DFT results

- α-cristobalite SiO$_2$(101) surface with 4.9 single silanols/nm², etch step (*O)3SiH + HCl(g) → (*O)3SiCl + H2(g) (HCl replacing H), in-plane cell area of 1.63 nm²: RPBE//r2SCAN+rVV10 (remark: r2SCAN+rVV10 missed its lab check on barriers) activation barrier (from the adsorbed state) 1.92 eV, transition-state energy (relative to the separated reactants) 1.75 eV, reverse barrier (from the adsorbed products) 2.39 eV
- F-terminated Si(110) (one F per surface Si atom), etch step (*Si)(*SiF)2SiF + HF(g) → (*SiF)2SiF2 + *SiH (HF breaking the Si-Si back bond), in-plane cell area of 1.25 nm²: r2SCAN+rVV10 (remark: this method missed its lab check on barriers) activation barrier (from the adsorbed state) 1.64 eV, transition-state energy (relative to the separated reactants) 1.35 eV, reverse barrier 2.23 eV, overall barrier (largest rise from any state to a later one) 1.64 eV
- otherwise H-covered Si(001)-2×1, reaction SnH3* → SnH* + H2(g) (elimination from an adsorbed fragment; the group's H leaves with one of its own H atoms) at the two atoms of one dimer (Ge-SnH3 and Ge-H), 2.36 nm² cell: r2SCAN+rVV10 (remark: not checked against measurements; a higher saddle may lie on the way; the surface rearranged as it relaxed) activation barrier 1.34 eV, reverse barrier (from the adsorbed products) 0.75 eV
- NH$_2$/NH-terminated β-Si$_3$N$_4$(0001) (6.0 NH$_2$/nm², 6.0 NH/nm²), etch step (*N)2(*NH)SiBr + HF(g) + H2O(g) → (*N)2(*NH)SiF + HBr(g) + H2O(g) (HF replacing Br, with H2O as the proton's relay), in-plane cell area of 1.50 nm²: rev-vdW-DF2//r2SCAN+rVV10 (remark: r2SCAN+rVV10 missed its lab check on barriers; a higher saddle may lie on the way; the saddle covers only part of the step) activation barrier (from the adsorbed state) 1.43 eV, transition-state energy (relative to the separated reactants) 0.29 eV, reverse barrier (from the adsorbed products) 1.53 eV